DFT results

Crystal, System, Method, Remark, log10 of the uptake rate ratio of Cu(111) to SiO2 at 250 °C
clean Cu(111) compared with amorphous SiO2 with an OH density of 4.1 nm⁻², "initial uptake of (cyclopentadienyl)tris(dimethylamido)hafnium after the inhibitor pivalic acid (100 Pa; a layer with a one-molecule gap in each cell wherever it stays), under 10 Pa of precursor", transition-state theory on optB88-vdW//r2SCAN+rVV10 (no better than guessing on published processes), "r2SCAN+rVV10 missed its lab check on sticking probabilities; first steps on ideal surfaces, not a film's selectivity; one patch of a glass that a learned potential made; the slab has a lower form; this approach missed its lab check on selectivity; uptake on Cu(111) is rough; uptake on SiO2 is rough", -5.1